compound  symmetry  case  theory  remark  result
Cu  Fm-3m  Mg-C pair (Mg on Cu's site and interstitial C), 108-site supercell  r²SCAN  -  Mg–C interatomic distance (most energetically favourable geometry identified) 3.03 Å
gaseous MgCpH  -  -  PBE0-D3(BJ)  -  r(Mg-C) between the central atom and the ligand 2.318 Å; r(Mg-H) between the central atom and the ligand 1.696 Å; partial charge on the central Mg from IAO population analysis 1.46 e; q_Bader(Mg), central atom 1.60 e
gaseous MgMe(NH2)⁻  -  doublet, anion of: amido(methyl)magnesium  ωB97X-D3(BJ)  the ion is at best metastable  r(Mg-C) 2.145 Å; r(Mg-N) 1.954 Å; angle subtended at Mg by C and N 126 degrees
gaseous MgCp(NHMe)  -  name: (cyclopentadienyl)(methylamido)magnesium  ωB97X-D3(BJ)  -  Mg–C interatomic distance (central atom to ligand) 2.311 Å; r(Mg-N) 1.894 Å; Cp–Mg–N bond angle 179 degrees
gaseous MgEtCl  -  name: chloro(ethyl)magnesium  ωB97X-D3(BJ)  -  Mg–C interatomic distance (central atom to ligand) 2.079 Å; r(Mg-Cl) 2.192 Å; angle subtended at Mg by C and Cl 179 degrees